Computed values

* Mo hopping along the coincidence-site interface of Ir(111) with Si-terminated cubic 3C-SiC(111), domain-matched at 4:3 surface unit cells, 30° twist, SiC carrying strains of 1.9% and 1.9%: RPBE (remark: the same calculation in r2SCAN missed its lab check; an idealized interface) relative energy of substitutional Mo, referenced to the most stable Mo state there 0.00 eV, energy difference between the substitutional Mo–vacancy pair on Ir sites and the most stable state of Mo there 1.12 eV